r²SCAN+U run on FeP2TeO8 (space group P-1) finished: volume = 14 Å³/atom
DFT-r2SCAN run on Sn2LiK4N3 (space group P1) finished: largest atomic moment = 0.33 μB, magnetisation = 0.00 T, lead of parallel spins over the best other order = -33 meV per magnetic atom
r²SCAN+rVV10 run on Co2B2O3Se3 (space group P3) finished: formation energy = -1.4 eV/atom
r²SCAN+rVV10 run on Ni2Y2S5 (space group P4/mmm) finished: volume = 21 Å³/atom